Calculated properties

Compound  Symmetry  System  Theory  Atomic volume [Å³/atom]
GeSi2N4  Pm  +0.5% uniaxial strain along [010]  PET-OMat-S (machine-learned potential)  11.3
trigonal Al3Ga3N5P  P3m1  uniaxially strained by +1% along [1-100]  PET-MAD-S 1.6 (machine-learned potential)  12.2
trigonal CdHgMgSe3  P3m1  -  DFT (LDA)  26.8
monoclinic ordered W0.25Mo0.75  C2/m  biaxial ε_∥ = -0.5%, (010) plane  PET-OMat-S (machine-learned potential)  15.8